Task: estimate the DFT-r2SCAN result for Zr2O3S (space group Pcca) (temperature: 300).
Answer: Tr(κ_L)/3 of the isotopically pure material at 300 K (BTE, r2SCAN functional) 3.99 W/(m K), four-phonon (4ph) share of scattering among the phonons responsible for heat transport at 300 K from the Peierls–Boltzmann equation in r2SCAN 8.7 % and phonon mean-free-path at a normalised accumulated thermal conductivity of 0.5 at 300 K (Peierls–Boltzmann equation, r²SCAN) 5.1 nm

Task: estimate the r2SCAN+rVV10 result for Cs4BeBi2 (space group R-3m) (temperature: 300).
Answer: LTC in the direction of easiest heat flow at 300 K from the phonon Boltzmann equation at the r2SCAN level 0.48 W/(m K), Tr(κ_L)/3 of the isotopically pure material at 300 K (BTE, r2SCAN functional) 0.48 W/(m K), four-phonon (4ph) share of scattering among the phonons responsible for heat transport at 300 K from the Peierls–Boltzmann equation in r2SCAN 17.6 %, phonon mean-free-path at a normalised accumulated thermal conductivity of 0.5 at 300 K (Peierls–Boltzmann equation, r²SCAN) 11.3 nm, r2SCAN phonon thermal conductivity in the a direction at 300 K from Boltzmann transport theory 0.48 W/(m K) and phonon thermal conductivity along b at 300 K from r²SCAN Boltzmann transport calculations 0.48 W/(m K)

Q: What does DFT-r2SCAN give for CN7Ta8 (space group Fm-3m, No. 225)?
A: The cell volume per atom is 10.7 A^3/atom.

Q: What does DFT-r2SCAN give for MoNW (space group P4/nmm, No. 129)?
A: The compression modulus is 338 GPa.